Compound & System & Theory & Remark & Adsorption energy before reaction (negative if bound) [eV] & Reaction energy (from the separated reactants to the product) [eV] \\
\hline
H-terminated Si(111) with one H per top-layer Si atom & etch step H2O2(g) → H2O (near the surface, with no covalent bond to it) + O (on its neighbour Si and the site's own Si), with the surface's Si-Si (the named bond) parted (the first reaction of H2O2 near the Si-Si back bond of (*Si)3SiF), periodic surface cell, 1.15 nm² in area & rev-vdW-DF2//r²SCAN+rVV10 & not checked against measurements & -0.25 & -4.57 \\